Task: estimate the DFT (r2SCAN) result for ZnAlPS (R3m).
Answer: ⟨ε_static⟩ 9.2, average polar phonon energy 47 meV and average phonon energy ⟨ħω⟩ 32 meV

Q: What does DFT (r2SCAN) give for MgZnO₂ (Pna2₁)?
A: The ⟨ε_static⟩ is 6.9, the average polar phonon energy is 77 meV and the average phonon energy ⟨ħω⟩ is 45 meV.